SnPbSeTe [I-4m2] was studied in LDA (remark: doubtful: the cell and its end members may not have kept one structure), where its mixing enthalpy with respect to P4/mmm Pb2SeTe and P4/mmm Sn2SeTe equals 3.851 meV atom⁻¹.